Formula & System & Method & Remark & Result \\
\hline
the aqueous cleavage of the Si-N bond of Si(NH2)2F-NHSiH3 (a cluster model of silicon nitride) by NH2O⁻ & 3 further explicit waters, etchant at 1 mol/L, an alternative to the lowest path found, associative path & ωB97M-V/C-PCM//B3LYP-D4 & this method missed its lab check; ωB97M-V's Si-N barriers are far below those from measured etch rates & Gibbs energy of activation at 25 °C taken as the largest increase from the reactants or any preceding minimum 69.2 kJ mol⁻¹ \\
the aqueous cleavage of the Si-N bond of Si(CH3)(NH2)2-NHSiH3 (a cluster model of SiCN) by H3PO4 & 3 further explicit waters, etchant at 1 mol/L, an alternative to the lowest path found, associative path & ωB97M-V/SMD//B3LYP-D4 & this method missed its lab check; ωB97M-V's Si-N barriers are far below those from measured etch rates & Gibbs energy of activation at 25 °C taken as the largest increase from the reactants or any preceding minimum 64.7 kJ mol⁻¹ \\
the aqueous cleavage of the Si-O bond of Si((CH2)3NH2)(OH)2-OSiH3 (a cluster model of a low-k film or a silane's monolayer) by HF2⁻ & 3 further explicit waters, etchant at 1 mol/L, associative path & r2SCAN-D4/SMD//B3LYP-D4 & this method missed its lab check & Gibbs energy of activation at 25 °C taken as the largest increase from the reactants or any preceding minimum 53.2 kJ mol⁻¹; log10 of the Eyring rate constant per bond (s⁻¹) at 25 °C and 1 M etchant 3.5 \\
aqueous Si–O bond cleavage by H2O, assisted by H$_3$PO$_4$, in the low-k organosilicate model cluster Si(CH$_3$)(OH)$_2$-OSiH$_3$ & 3 further explicit waters, etchant at 1 mol/L, associative path & ωB97M-V/SMD//B3LYP-D4 & this method missed its lab check & Gibbs energy of activation at 25 °C taken as the largest increase from the reactants or any preceding minimum 94.3 kJ mol⁻¹; log10 of the Eyring rate constant per bond (s⁻¹) at 25 °C and 1 M etchant -3.7; Eyring log(k$_2$/M⁻¹ s⁻¹) per bond at 25 °C and infinite dilution -3.7 \\
the aqueous cleavage of the Si-O bond of Si(OSiH3)2(NH2)-OSiH3 (a cluster model of silicon oxynitride) by water & 3 further explicit waters, in pure water, associative path & ωB97M-V/SMD//B3LYP-D4 & this method missed its lab check & Gibbs energy of activation at 25 °C taken as the largest increase from the reactants or any preceding minimum 83.4 kJ mol⁻¹; log10 of the Eyring rate constant per bond (s⁻¹) in pure water at 25 °C -1.8 \\
cleavage of the Si–H bond in the SiGe cluster model Si(GeH$_3$)(SiH$_3$)(OH)-H by aqueous F⁻ & 3 further explicit waters, etchant at 1 mol/L, an alternative to the lowest path found, associative path & LC-ωPBE-D3(BJ)/SMD//B3LYP-D4 & this method missed its lab check & Gibbs energy of activation at 25 °C taken as the largest increase from the reactants or any preceding minimum 93.4 kJ mol⁻¹ \\
Si-N cleavage by F⁻(aq) + NH$_4$⁺(aq) in Si(OH)$_3$-NHSiH$_3$ (SiN cluster model) & 3 further explicit waters, etchant at 1 mol/L, its parts already together, associative path & ωB97M-V/C-PCM//B3LYP-D4 & this method missed its lab check; ωB97M-V's Si-N barriers are far below those from measured etch rates & Gibbs energy of activation at 25 °C taken as the largest increase from the reactants or any preceding minimum 39.8 kJ mol⁻¹; lg(k/s⁻¹) per bond from Eyring theory at 25 °C and c(preassociated etchant) = 1 mol/L 5.8 \\
reaction in water in which HO$_2$⁻ oxidizes the Ge–Si bond of Ge(OSiH$_3$)(SiH$_3$)$_2$-SiH$_3$ (a molecular model of SiGe underneath its native oxide) & 3 further explicit waters, etchant at 1 mol/L, multistep oxidation & r2SCAN-D4/SMD//B3LYP-D4 & this method missed its lab check; ωB97M-V's barriers for Ge and SiGe are far above those from measured etch rates & Gibbs energy of activation at 25 °C taken as the largest increase from the reactants or any preceding minimum 20.1 kJ mol⁻¹; log10 of the Eyring rate constant per bond (s⁻¹) at 25 °C and 1 M etchant 9.3 \\
the aqueous cleavage of the Si-O bond of Si(OSiH3)2F-OSiH3 (a cluster model of SiO2) by H2O2 (keeping its O-O bond) & 3 further explicit waters, etchant at 1 mol/L, an alternative to the lowest path found, associative path & ωB97M-V/C-PCM//B3LYP-D4 & this method missed its lab check & Gibbs energy of activation at 25 °C taken as the largest increase from the reactants or any preceding minimum 85.1 kJ mol⁻¹ \\
Ge–Ge bond rupture on HF$_2$⁻ attack in aqueous medium (germanium represented by the cluster Ge(OH)$_3$–GeH$_3$) & 3 further explicit waters, etchant at 1 mol/L, associative path & ωB97M-V/C-PCM//B3LYP-D4 & this method missed its lab check; ωB97M-V's barriers for Ge and SiGe are far above those from measured etch rates & Gibbs energy of activation at 25 °C taken as the largest increase from the reactants or any preceding minimum 125.8 kJ mol⁻¹; log10 of the Eyring rate constant per bond (s⁻¹) at 25 °C and 1 M etchant -9.2 \\
aqueous cleavage of the Si-N bond of Si(NHSiH3)2(OH)-NHSiH3 (a cluster model of silicon nitride) by water (helped by NH4⁺) & 3 further explicit waters, etchant at 1 mol/L, associative path & ωB97M-V/C-PCM//B3LYP-D4 & this method missed its lab check; ωB97M-V's Si-N barriers are far below those from measured etch rates & Gibbs energy of activation at 25 °C taken as the largest increase from the reactants or any preceding minimum 89.6 kJ mol⁻¹; log10 of the Eyring rate constant per bond (s⁻¹) at 25 °C and 1 M etchant -2.9 \\
the aqueous cleavage of the Si-Si bond of SiH(GeH3)2-SiH3 (a cluster model of SiGe) by HF2⁻ & 3 further explicit waters, etchant at 1 mol/L, a second alternative to the lowest path found, associative path & PBE0-D3(BJ)/SMD//B3LYP-D4 & this method missed its lab check & Gibbs energy of activation at 25 °C taken as the largest increase from the reactants or any preceding minimum 130.7 kJ mol⁻¹ \\
OH⁻-mediated Ge–Sn bond scission in the GeSn model cluster Ge(OH)$_3$-SnH$_3$ in water & 3 further explicit waters, etchant at 1 mol/L, associative path & PBE0-D3(BJ)/SMD//B3LYP-D4 & this method missed its lab check & Gibbs energy of activation at 25 °C taken as the largest increase from the reactants or any preceding minimum 70.9 kJ mol⁻¹; log10 of the Eyring rate constant per bond (s⁻¹) at 25 °C and 1 M etchant 0.4 \\
aqueous cleavage of the Hf-O bond of Hf(OH)3-OZr(OH)3 (a cluster model of doped or mixed HfO2) by HF with H3O⁺ & 3 further explicit waters, etchant at 1 mol/L, its parts already together, an alternative to the lowest path found, a path on which the metal first binds the new group & ωB97M-V/C-PCM//B3LYP-D4 & this method missed its lab check; the metal has fewer neighbors than in many solids, so may react far more easily than its film; the metal may hold too few waters; ωB97M-V's barriers on metals are below measured ones; forms with a further bridge, which can be much lower, were left out & Gibbs energy of activation at 25 °C taken as the largest increase from the reactants or any preceding minimum 105.7 kJ mol⁻¹ \\
Si–Si bond rupture in aqueous medium with HF$_2$⁻ as the etching species (silicon represented by the cluster SiHF$_2$–SiH$_3$) & 3 further explicit waters, etchant at 1 mol/L, an alternative to the lowest path found, associative path & DLPNO-CCSD(T)/CBS//B3LYP-D4 plus ωB97M-V/SMD solvation & this method missed its lab check & Gibbs energy of activation at 25 °C taken as the largest increase from the reactants or any preceding minimum 73.2 kJ mol⁻¹ \\
H3O⁺-assisted cleavage of the Nb–O bond by HF in water for the NbO(OH)2-ONbO(OH)2 cluster model of Nb2O5 & 3 further explicit waters, etchant at 1 mol/L, its parts already together, a second alternative to the lowest path found, a path on which the metal first binds the new group & PBE0-D3(BJ)/SMD//B3LYP-D4 & this method missed its lab check; rough, as a constrained structure stands in for a saddle; the metal has fewer neighbors than in many solids, so may react far more easily than its film; the metal may hold too few waters; ωB97M-V's barriers on metals are below measured ones; forms with a further bridge, which can be much lower, were left out & Gibbs energy of activation at 25 °C taken as the largest increase from the reactants or any preceding minimum 40.1 kJ mol⁻¹ \\
the aqueous cleavage of the Si-C bond of SiF3-CH3 (a cluster model of a low-k organosilicate) by OH⁻ & 4 further explicit waters, etchant at 1 mol/L, an alternative to the lowest path found, associative path & LC-ωPBE-D3(BJ)/SMD//B3LYP-D4 & this method missed its lab check & Gibbs energy of activation at 25 °C taken as the largest increase from the reactants or any preceding minimum 133.9 kJ mol⁻¹ \\
aqueous oxidation of the Si-As bond of Si(OH)3-AsH2 (a cluster model of arsenic-doped silicon) by peracetic acid & 3 further explicit waters, etchant at 1 mol/L, an alternative to the lowest path found, multistep oxidation & ωB97M-V/C-PCM//B3LYP-D4 & this method missed its lab check & Gibbs energy of activation at 25 °C taken as the largest increase from the reactants or any preceding minimum 90.0 kJ mol⁻¹ \\
Ga-As bond-breaking step in wet etching of GaAs (modeled by the Ga(OH)$_2$(H$_2$O)-AsH$_2$ cluster) by liquid water & 4 further explicit waters, in pure water, hydrolysis & LC-ωPBE-D3(BJ)/SMD//B3LYP-D4 & this method missed its lab check; the metal has fewer neighbors than in many solids, so may react far more easily than its film; the metal may hold too few waters; ωB97M-V's barriers on metals are below measured ones & Gibbs energy of activation at 25 °C taken as the largest increase from the reactants or any preceding minimum 66.6 kJ mol⁻¹; log10 of the Eyring rate constant per bond (s⁻¹) in pure water at 25 °C 1.1 \\
aqueous reaction Ti(OH)$_3$-NH$_2$ + F⁻ (Ti–N cleavage, cluster model of an oxidized Ti nitride surface) & 3 further explicit waters, etchant at 1 mol/L, a path on which the metal first binds the new group & ωB97M-V/SMD//B3LYP-D4 & this method missed its lab check; the metal has fewer neighbors than in many solids, so may react far more easily than its film; the metal may hold too few waters; ωB97M-V's barriers on metals are below measured ones & Gibbs energy of activation at 25 °C taken as the largest increase from the reactants or any preceding minimum 23.4 kJ mol⁻¹; log10 of the Eyring rate constant per bond (s⁻¹) at 25 °C and 1 M etchant 8.7 \\
OH⁻-mediated Si–O bond scission in the SiO$_2$ model cluster Si(OH)$_3$-OSi(OH)$_3$ in water & 3 further explicit waters, etchant at 1 mol/L, an alternative to the lowest path found, associative path & DLPNO-CCSD(T)/CBS//B3LYP-D4 plus ωB97M-V/SMD solvation & this method missed its lab check & Gibbs energy of activation at 25 °C taken as the largest increase from the reactants or any preceding minimum 56.3 kJ mol⁻¹ \\
the aqueous cleavage of the Si-N bond of Si(OH)2-NH in the ring Si(OH)2NH(SiH2NH)3 (a cluster model of silicon nitride) by HF with H3O⁺ & 3 further explicit waters, etchant at 1 mol/L, its parts already together, associative path & ωB97M-V/C-PCM//B3LYP-D4 & this method missed its lab check; ωB97M-V's Si-N barriers are far below those from measured etch rates & Gibbs energy of activation at 25 °C taken as the largest increase from the reactants or any preceding minimum 24.8 kJ mol⁻¹; lg(k/s⁻¹) per bond from Eyring theory at 25 °C and c(preassociated etchant) = 1 mol/L 8.4 \\
OH⁻-mediated Si–O bond scission in [Si(OH)$_3$–OB(OH)$_3$]⁻ (borosilicate glass cluster model) in water & 3 further explicit waters, etchant at 1 mol/L, associative path & ωB97M-V/SMD//B3LYP-D4 & this method missed its lab check; continuum solvation is poor at so high a charge & Gibbs energy of activation at 25 °C taken as the largest increase from the reactants or any preceding minimum 59.9 kJ mol⁻¹; log10 of the Eyring rate constant per bond (s⁻¹) at 25 °C and 1 M etchant 2.3; Eyring log(k$_2$/M⁻¹ s⁻¹) per bond at 25 °C and infinite dilution 2.8 \\
aqueous cleavage of the Si-O bond of SiF2-O in the ring SiF2O(SiH2O)3 (a cluster model of SiO2) by acid hydrolysis with H3O⁺ & 3 further explicit waters, etchant at 1 mol/L, associative path & r2SCAN-D4/SMD//B3LYP-D4 & this method missed its lab check; probably too high, as the hydronium must stay beside the bond & Gibbs energy of activation at 25 °C taken as the largest increase from the reactants or any preceding minimum 76.1 kJ mol⁻¹; log10 of the Eyring rate constant per bond (s⁻¹) at 25 °C and 1 M etchant -0.5 \\
the aqueous cleavage of the Ga-Sb bond of GaCl2(H2O)-SbH2 (a cluster model of GaSb) by HCl & 3 further explicit waters, etchant at 1 mol/L, its parts already together, a path on which the metal first binds the new group & r2SCAN-D4/SMD//B3LYP-D4 & this method missed its lab check; the metal has fewer neighbors than in many solids, so may react far more easily than its film; the metal may hold too few waters; ωB97M-V's barriers on metals are below measured ones & Gibbs energy of activation at 25 °C taken as the largest increase from the reactants or any preceding minimum 67.9 kJ mol⁻¹; lg(k/s⁻¹) per bond from Eyring theory at 25 °C and c(preassociated etchant) = 1 mol/L 0.9 \\
H$_3$PO$_4$-induced splitting of the Si–N bond in a water-solvated silicon nitride cluster (Si(NHSiH$_3$)$_2$(NH$_2$)-NH$_2$) & 3 further explicit waters, etchant at 1 mol/L, an alternative to the lowest path found, associative path & ωB97M-V/C-PCM//B3LYP-D4 & this method missed its lab check; rough, as a constrained structure stands in for a saddle; ωB97M-V's Si-N barriers are far below those from measured etch rates & Gibbs energy of activation at 25 °C taken as the largest increase from the reactants or any preceding minimum 36.9 kJ mol⁻¹ \\
the aqueous oxidation of the Si-Si bond of SiH2-SiH2 in the ring SiH2(SiH2)3 (a cluster model of amorphous silicon) by peracetic acid & 3 further explicit waters, etchant at 1 mol/L, an alternative to the lowest path found, one-step oxidation & r2SCAN-D4/SMD//B3LYP-D4 & this method missed its lab check & Gibbs energy of activation at 25 °C taken as the largest increase from the reactants or any preceding minimum 56.9 kJ mol⁻¹ \\
Si–Si bond rupture in aqueous medium with NH$_2$O⁻ as the etching species (silicon represented by the cluster SiH(SiH$_3$)$_2$–SiH$_3$) & 3 further explicit waters, etchant at 1 mol/L, associative path & r2SCAN-D4/SMD//B3LYP-D4 & this method missed its lab check & Gibbs energy of activation at 25 °C taken as the largest increase from the reactants or any preceding minimum 71.7 kJ mol⁻¹; log10 of the Eyring rate constant per bond (s⁻¹) at 25 °C and 1 M etchant 0.2 \\
the aqueous oxidation of the Si-H bond of SiH(GeH3)2-H (a cluster model of SiGe) by HO2⁻ & 3 further explicit waters, etchant at 1 mol/L, multistep oxidation & LC-ωPBE-D3(BJ)/SMD//B3LYP-D4 & this method missed its lab check & Gibbs energy of activation at 25 °C taken as the largest increase from the reactants or any preceding minimum 113.3 kJ mol⁻¹; log10 of the Eyring rate constant per bond (s⁻¹) at 25 °C and 1 M etchant -7.1 \\
breaking of the Nb-O bond in a cluster model of Nb2O5, NbO(OH)2-ONbO(OH)2, on reaction with HCl in the aqueous phase & 3 extra explicit H2O, [preassociated etchant] = 1 M, via initial coordination of the entering group to the metal & ωB97M-V/SMD//B3LYP-D4 & this method missed its lab check; the metal has fewer neighbors than in many solids, so may react far more easily than its film; the metal may hold too few waters; ωB97M-V's barriers on metals are below measured ones; forms with a further bridge, which can be much lower, were left out & Gibbs energy of activation at 25 °C taken as the largest increase from the reactants or any preceding minimum 58.9 kJ mol⁻¹; lg(k/s⁻¹) per bond from Eyring theory at 25 °C and c(preassociated etchant) = 1 mol/L 2.5 \\
Si-N bond-breaking reaction in wet etching of silicon nitride by aqueous F⁻ (cluster model SiF$_3$-NHSiH$_3$) & no further explicit waters, etchant at 1 mol/L, associative path & PBE0-D3(BJ)/SMD//B3LYP-D4 & this method missed its lab check; rough, as its top isn't a saddle; with so few waters the separated reactants lie too high, so the etchant seems too reactive; ωB97M-V's Si-N barriers are far below those from measured etch rates & Gibbs energy of activation at 25 °C taken as the largest increase from the reactants or any preceding minimum 218.8 kJ mol⁻¹; log10 of the Eyring rate constant per bond (s⁻¹) at 25 °C and 1 M etchant -25.5 \\
Ge–Ge bond rupture on NH$_2$O⁻ attack in aqueous medium (germanium represented by the cluster GeH$_2$(GeH$_3$)–GeH$_3$) & 3 further explicit waters, etchant at 1 mol/L, direct path with no adduct & PBE0-D3(BJ)/SMD//B3LYP-D4 & this method missed its lab check; ωB97M-V's barriers for Ge and SiGe are far above those from measured etch rates & Gibbs energy of activation at 25 °C taken as the largest increase from the reactants or any preceding minimum 122.0 kJ mol⁻¹; log10 of the Eyring rate constant per bond (s⁻¹) at 25 °C and 1 M etchant -8.6 \\